First-principles data

## cubic BaMn3O4 (Fm-3m)
r2SCAN results
crystal density: 5.64 g/cm3
E_compound − E_competing phases: 387 meV/atom
cohesive energy Ec: 4.66 eV per atom
total density of states (TDOS) at EF: 0.07 per eV per atom

## Mn3Cl8 (C2/m)
r2SCAN+U results
crystal density: 2.96 g/cm3
E_compound − E_competing phases: 37 meV/atom

## tetragonal LiMgRh2B (P4/mbm)
PBE results
crystal density: 6.37 g/cm3
E_compound − E_competing phases: 57 meV/atom
cohesive energy Ec: 4.59 eV per atom
total density of states (TDOS) at EF: 0.27 per eV per atom

## hexagonal CsScO2 (P63mc)
PBE results
crystal density: 3.61 g/cm3
E_compound − E_competing phases: -50 meV/atom
cohesive energy Ec: 5.46 eV per atom